Calculations on Nb3W (Fm-3m) with PBEsol (remark: doubtful) yield an energy of mixing from Nb and W in the Im-3m structure of -31.91 meV/atom.